When AlGe2Ru3 in #65 is calculated with r2SCAN, the net magnetic moment μ is 0.00 μ_B/atom.